Calculated properties

r²SCAN+U+rVV10 predicts that the Mn(H2PO4)2·2H2O(100) surface [P21/c, #14] (terminated by a half layer of O over H) has a local moment on the manganese atoms nearest the surface of 4.24 μ_B.

r²SCAN+rVV10 predicts that the CsTe5UZr(010) surface [Pmma, #51] (terminated by a half layer of Cs over 2 Te) has a local moment on the uranium atoms nearest the surface of 2.34 μ_B.